{"formula": "wurtzite GaN", "case": "copper on the gallium site (Cu_Ga), charge-state-specific ground-state geometry", "xc": "r2SCAN", "remark": "not checked against measurements", "P_min (q = -1, EF at VBM), lowest principal value of the elastic dipole tensor Pij (P > 0 for expansion) [eV]": 0.8, "elastic dipole P_mid (intermediate eigenvalue, positive for outward expansion of the crystal), charge -1, EF = VBM [eV]": 1.8, "largest principal value of the elastic dipole tensor in charge state -1 with the Fermi level at the VBM (positive for lattice expansion) [eV]": 1.8}
{"formula": "H-precovered AlN(0001)", "case": "reaction CH3(g) + H* → CH4(g) (abstraction by a radical) at a surface Al atom, θ(H) = 3/4, in-plane cell area 1.00 nm²", "xc": "HSE06-D3(BJ)//r2SCAN+rVV10", "remark": "not checked against measurements", "precursor-state adsorption energy before reaction (negative = bound) [eV]": -1.09, "overall reaction energy, from separated reactants to separated products [eV]": -1.01, "product-complex energy relative to the separated reactants (products adsorbed, not yet desorbed) [eV]": -1.64, "energy needed to release the adsorbed product into the gas phase [eV]": 0.63}
{"formula": "gas-phase dissociation Rh(hfac)(C2H4) → Rh(C2H4) + hfac", "case": "hfac: hexafluoroacetylacetonato", "xc": "ωB97M-V//ωB97X-D3(BJ)", "remark": "not checked against measurements", "bond strength (BDE, 0 K) [eV]": 3.70}
{"formula": "gas-phase reaction SiCl(CH3)3 → Si(CH2)(CH3)2 + HCl", "xc": "CCSD(T)//PBE0-D3(BJ)", "remark": "not checked against measurements", "enthalpy of reaction at 298 K [kJ/mol]": 320.2}